DFT results

With r²SCAN, we obtain for CuAgIn₄As₂Te₄ in C222 a density ρ of 5.789 g cm⁻³, an average nearest-neighbor distance of 2.637 Å, a unit cell dimension a of 6.266 Å, a lattice parameter b of 18.86 Å, a lattice parameter c of 6.267 Å and an avg. distance from Cu to its 4 NNs of 2.579 Å.

With r²SCAN, we obtain for Ir₁₂CoNi₂ in I4/m a density ρ of 20.09 g cm⁻³, an average nearest-neighbor distance of 2.664 Å, a unit cell dimension a of 6.001 Å, a lattice parameter c of 11.40 Å, an avg. distance from Ni to its 12 NNs of 2.681 Å and an avg. distance from Co to its 12 NNs of 2.678 Å.

Calculations on In₃Al₂GaAs₃Sb₃ in P31m with r²SCAN yield a density ρ of 5.077 g cm⁻³, an average nearest-neighbor distance of 2.559 Å, a unit cell dimension a of 7.494 Å, a lattice parameter c of 7.115 Å, an avg. distance from Ga to its 4 NNs of 2.604 Å and an avg. distance from Al to its 4 NNs of 2.615 Å.

With GGA-PBEsol, we obtain for Sn₃PbSSeTe₂ in I4mm a density ρ of 6.704 g cm⁻³, an average nearest-neighbor distance of 2.922 Å, a unit cell dimension a of 6.141 Å, a lattice parameter c of 24.42 Å, an avg. distance from Pb to its 6 NNs of 3.079 Å and an avg. distance from Sn to its 6 NNs of 3.064 Å.

Calculations on Zr3PdHg4 in I4/mmm with r²SCAN yield a density ρ of 11.89 g cm⁻³, an average nearest-neighbor distance of 3.068 Å, a unit cell dimension a of 6.202 Å, a lattice parameter c of 8.585 Å, an avg. distance from Zr to its 12 NNs of 3.079 Å and an avg. distance from Pd to its 12 NNs of 3.079 Å.

Calculations on CuAgCdSiS₂Te₂ in C2 with HSE yield a density ρ of 5.203 g cm⁻³, an average nearest-neighbor distance of 2.386 Å, an avg. distance from Cu to its 4 NNs of 2.475 Å and an avg. distance from Ag to its 4 NNs of 2.674 Å.

Calculations on TiV3O8 in Immm with r²SCAN yield a density ρ of 4.570 g cm⁻³, an average nearest-neighbor distance of 1.915 Å, a unit cell dimension a of 5.757 Å, a lattice parameter b of 6.427 Å, a lattice parameter c of 6.455 Å and an avg. distance from V to its 6 NNs of 1.923 Å.

With r2SCAN+rVV10, we obtain for MnAsSeS₃ in P1̄ a density ρ of 4.200 g cm⁻³, an average nearest-neighbor distance of 2.365 Å, a unit cell dimension a of 6.135 Å, a lattice parameter b of 6.879 Å, a lattice parameter c of 6.930 Å and an avg. distance from Se to its 3 NNs of 2.484 Å.

Calculations on Ba₂Sr₄N₃H₃ in C2/m with HSE yield a density ρ of 4.477 g cm⁻³, an average nearest-neighbor distance of 2.625 Å, a unit cell dimension a of 6.546 Å, a lattice parameter b of 11.38 Å, a lattice parameter c of 6.672 Å and a cell angle beta (conventional cell) of 91.08 °.

Calculations on ZrPt4Hg4 in I4/mmm with r²SCAN yield a density ρ of 16.83 g cm⁻³, an average nearest-neighbor distance of 2.834 Å, a unit cell dimension a of 8.614 Å, a lattice parameter c of 4.451 Å and an avg. distance from Hg to its 12 NNs of 2.960 Å.

Calculations on BaPbO₂ in Pmc2₁ with HSE06+D3 yield a density ρ of 7.961 g cm⁻³, an average nearest-neighbor distance of 2.400 Å, a unit cell dimension a of 5.024 Å, a lattice parameter b of 5.621 Å, a lattice parameter c of 5.562 Å and an avg. distance from Pb to its 4 NNs of 2.359 Å.

With GGA-PBEsol, we obtain for La2MnReIn10 in I4/mmm a density ρ of 8.210 g cm⁻³, an average nearest-neighbor distance of 2.917 Å, a unit cell dimension a of 6.677 Å, a lattice parameter c of 15.13 Å, an avg. distance from Mn to its 8 NNs of 2.801 Å and an avg. distance from Re to its 8 NNs of 2.765 Å.

With HSE, we obtain for Ca2SnSiO6 in C2/m a density ρ of 4.994 g cm⁻³, an average nearest-neighbor distance of 1.984 Å, a unit cell dimension a of 10.10 Å, a lattice parameter b of 2.968 Å, a lattice parameter c of 7.166 Å and a cell angle beta (conventional cell) of 91.29 °.

With HSE, we obtain for Ca₃SO₅ in Imm2 a density ρ of 2.961 g cm⁻³, an average nearest-neighbor distance of 1.804 Å, a unit cell dimension a of 4.579 Å, a lattice parameter b of 12.98 Å, a lattice parameter c of 4.384 Å and an average distance between each O atom and its closest neighbour of 1.518 Å.

Calculations on FrCsTeCl₆ in F4̄3m with HSE yield a density ρ of 3.663 g cm⁻³, an average nearest-neighbor distance of 2.825 Å, a unit cell dimension a of 10.81 Å, an avg. distance from Fr to its 12 NNs of 3.825 Å and an avg. distance from Cs to its 12 NNs of 3.825 Å.

Calculations on MgZnTi₂O₆ in R3 with GGA-PBEsol yield a density ρ of 4.570 g cm⁻³, an average nearest-neighbor distance of 1.900 Å, a unit cell dimension a of 5.054 Å, a lattice parameter c of 13.87 Å, an avg. distance from Zn to its 6 NNs of 2.125 Å and an avg. distance from Mg to its 6 NNs of 2.098 Å.